Simulation summary

RPBE run on K2ClBr (P4/mmm) finished: effective mass of electrons = 0.45 m_0
PBEsol run on pyrophanite (manganese titanate) (R3̄), ε_[0001] = -1%, uniaxial finished: effective mass of electrons = 2.26 m_0